Crystal & Symmetry & System & Method & Result & measured \\
\hline
Cd3Hg2S3Se2 & R3m & -1% biaxial strain in the (0001) plane & r2SCAN & strain energy per atom 1.511 meV/atom; mean biaxial stress (tension positive) -0.900 GPa & - \\
HfN & P63/mmc & - & PET-MAD-S 1.6 (machine-learned potential) & formation energy from the elements -1.90 eV/atom & HfN (NaCl type, Fm-3m): formation enthalpy = -369.4 kJ/mol \\